amorphous HfO₂ surface with an OH density of 6.7 nm⁻², reaction O-[C4H12NSi]* + HfCpCl3 → O-Hf(C5H5)Cl2* + [C4H12NSi]Cl (HfCpCl3 = trichloro(cyclopentadienyl)hafnium) at a full inhibitor layer of bis(dimethylamino)dimethylsilane (bound by SiMe2(NMe2)2 + H* → SiC4H12N* + C2H7N; 1.7 per nm²), 1.19 nm² surface unit cell, gas-phase pressure of 10 Pa; transition-state theory on ωB97M-V//r2SCAN+rVV10 (remark: not checked against measurements; an unconfirmed saddle; one patch of a glass that a learned potential made; with estimated vibrations); log₁₀ of the net reaction rate per surface site (s⁻¹) at 150 °C, side reactions ignored: -17.5; log₁₀ of the net reaction rate per surface site (s⁻¹) at 250 °C, side reactions ignored: -14.6; log₁₀ of the net reaction rate per surface site (s⁻¹) at 350 °C, side reactions ignored: -12.5
an O vacancy near the interface of SiO2 on Si0.75Ge0.25(110) strained to Si, 0.6 Å into the amorphous SiO2 from interface 2, at a site bonded to 2 Si, Fermi level at the VBM of Si0.75Ge0.25, against O2 molecules; r²SCAN (remark: one site in one model; not checked against measurements); defect formation energy in charge state +1: 7.49 eV; defect formation energy in charge state 0: 4.55 eV
amorphous InGaZnO4 of low density (5.24 g/cm³), O atom (bonded to 1 Ga and 2 Zn at 1.83 to 1.96 Å), defect-free, quenched sample 8; r2SCAN with semicore states (remark: such values missed their lab check; a learned potential made the glass); ¹⁷O quadrupolar coupling constant C_Q: 4.76 MHz
Al(N(CH3)2)(EtCp) adsorbed on Al-terminated RuAl(100); rev-vdW-DF2; shortest Al–Ru bond length between adsorbate and surface: 2.43 Å; minimum Al-Al bond length between adsorbate and surface: 2.67 Å; shortest N–Al bond length between adsorbate and surface: 2.04 Å; maximum C-C bond length within the adsorbate: 1.53 Å; maximum Al-C bond length within the adsorbate: 2.21 Å; Al-N bond length of the adsorbed species: 1.97 Å
gaseous CoS, name: cobalt monosulfide; ωB97X-D3(BJ); Hirshfeld charge of the cobalt atom: 0.30 e; Hirshfeld charge of the sulfur atom: -0.30 e; net Hirshfeld spin population at the Co site: 2.27; net Hirshfeld spin population at the S site: 0.73
model native oxide of Cu: Cu₂O(100), bridging OH coverage 5.6 per nm², bis(ethylcyclopentadienyl)ruthenium adsorbed on a full inhibitor layer of acetylacetone (enol) (bound by Hacac + OH* → C5H7O2* + H2O; 2.8 per nm²), simulation cell cross-section 1.43 nm²; HSE06-D3(BJ)//r2SCAN+rVV10 (remark: not checked against measurements); E_ads of the molecule (negative = bound): -0.69 eV
the aqueous cleavage of the Si-N bond of Si(NH2)3-NH2 (a cluster model of silicon nitride) by HF with acetic acid, 3 further explicit waters, etchant at 1 mol/L, its parts already together, associative path; ωB97M-V/SMD//B3LYP-D4 (remark: this method missed its lab check; ωB97M-V's Si-N barriers are far below those from measured etch rates); gas-phase electronic contribution to the activation free energy at 25 °C: 59.3 kJ/mol; contribution of implicit solvation to the free energy of activation at 25 °C: -29.9 kJ/mol; ΔZPE‡ at 25 °C: 2.9 kJ/mol; thermal enthalpy correction to ΔG‡ (excluding ZPE) at 25 °C: -4.7 kJ/mol; entropic contribution (−TΔS‡) to the Gibbs free energy of activation at 25 °C: 11.7 kJ/mol
amorphous Al₂O₃ surface with an OH density of 7.2 nm⁻², reaction O-H* + Ru(tmm)(CO)3 → O-Ru(CO)3(tmm·H)* (Ru(tmm)(CO)3 = tricarbonyl(trimethylenemethane)ruthenium) at a full inhibitor layer of butylphosphonic acid (bound by BuPO3H2 + OH* → PC4H10O3* + H2O; 5.4 per nm²), 1.11 nm² surface unit cell, gas-phase pressure of 10 Pa; transition-state theory on HSE06-D3(BJ)//r2SCAN+rVV10 (remark: not checked against measurements; a structure isn't fully relaxed; from a constrained structure, not a true saddle; one patch of a glass that a learned potential made; the reference layer relaxed to a lower form; the slab has a lower form; with estimated vibrations); lg(k/s⁻¹) for the reaction starting from the adsorbed state, 250 °C: -121.6
Pca2₁ Hf₀.₅Zr₀.₅O₂ with 6.25% Ti on the cation sites, Hf₁₅Zr₁₅Ti₂O₆₄ SQS (one configuration), (001) film strained biaxially by -1%, collective polarization reversal, o-t-o path; r2SCAN+rVV10; transition-state volume per cation: 32.86 Å^3; computed bandgap (at the transition state): 3.61 eV
Ba-substituted perovskite SrTiO₃ (1 Ba on Sr sites per 8 formula units), stress-free, space group R3, pseudocubic axes a ≤ b ≤ c, single domain at 0 K and fixed strain; GGA-PBEsol (remark: the same calculation in r2SCAN+rVV10 missed its lab check; functionals disagree on how polar it is; seems to include a switch that may be irreversible; the cell is polar, so this may be a frozen ferroelectric's response; its symmetry isn't settled; omits the quantum motion that keeps real SrTiO3 non-polar); dielectric constant along c between fields of ±1 MV/cm: 269; electric polarisation induced by a 1 MV/cm field in the less polarisable sense of the c axis: 10.00 μC cm⁻²; stored energy density at 1 MV/cm along c (stiffer field polarity): 4.18 J/cm³; polarization change ΔP from 0 to 1 MV/cm along the softer of the ±c directions: 37.39 μC cm⁻²; electrostatic energy density stored under a field of 1 MV/cm applied in the softer sense of the c axis: 3.92 J/cm³
amorphous In-Ga-O with In:Ga = 1:2, Ga atom (neighbours O at 1.83, 1.87 and 1.88 Å; H at 1.59 Å; nearest metal In at 2.86 Å; 1.59 Å from the defect) at an O vacancy holding two H (charge +2; as one H on metal and a hydroxyl; the missing O was bonded to 1 In and 2 Ga; nearest metals Ga at 1.8 Å, In at 2.1 Å, Ga at 2.2 Å, In at 3.3 Å and Ga at 3.6 Å); HSE06 ΔSCF on r2SCAN geometries (remark: not checked against measurements; a learned potential made the glass; the structure isn't a minimum in HSE06; without the cell's charged background, about 0.2 eV higher per unit of positive charge); Ga 2p core-level binding energy shift relative to the Ga average in the defect-free film: -0.07 eV
wurtzite aluminum nitride (space group P6₃mc, hexagonal), substitutional carbon on the aluminum site (C_Al), charge -2, spin 1/2, about Cs symmetry, nucleus: Al with 4 N at 1.88 to 1.95 Å, 3.15 Å from the atom with the most spin, mean of 2 alike; HSE (remark: this charge is never the stable one); ²⁷Al nuclear quadrupole coupling constant (NQCC): -3.66 MHz; EFG asymmetry parameter η: 0.22; ∫(ρ↑ − ρ↓) dV over the atom's Voronoi cell: 0.013 electrons; s contribution to the site's PAW-sphere spin magnetisation: 0.005 electrons; PAW-sphere p spin population of the atom: 0.005 electrons; d-projected spin magnetization within the atom's PAW sphere: 0.001 electrons